First-principles data

We ran r2SCAN+SOC on the (11-20) surface of hexagonal Ti4BiN2S (P-6m2, no. 187) (8.0 Å film) and found that its work function is 3.78 eV. When a (110) film of TiIrO4 (about 9 Å thick ({100} on the underlying tetragonal axes), with Se for the outermost O) is calculated with HSE12s, the work function is 5.59 eV. When the (100) surface of tetragonal BaPtGe3 (I4mm, no. 107) (4.6 Å film) is calculated with DFT (PBEsol), the work function is 3.74 eV. We ran DFT (PBEsol) on the (0001) surface of hexagonal CrIr3 (P6_3/mmc, no. 194) (4.3 Å film) and found that its work function is 5.34 eV.